Computed values

Calculations on the gas-phase reaction Si(OtBu)4 → Si(OtBu)3 + OtBu with PBE0-D3(BJ) yield a Si-O distance to the leaving ligand in the reactant of 1.625 Å, a total Wiberg-Mayer bond order to the leaving ligand of 0.78, a relaxed force constant of the bond that breaks of 480 N/m, a Bader charge on the leaving ligand in the reactant of -0.82 e and an electronic dissociation energy to unrelaxed fragments of 524 kJ/mol.
With PBE0-D3(BJ), we obtain for the gas-phase reaction SiMe3(dmae) → SiMe3 + dmae (dmae: 2-dimethylaminoethoxo) a Si-O distance to the leaving ligand in the reactant of 1.656 Å, a Si-N distance to the leaving ligand in the reactant of 3.460 Å, a total Wiberg-Mayer bond order to the leaving ligand of 0.77, a relaxed force constant of the bond that breaks of 424 N/m, a Bader charge on the leaving ligand in the reactant of -0.83 e and an electronic dissociation energy to unrelaxed fragments of 490 kJ/mol.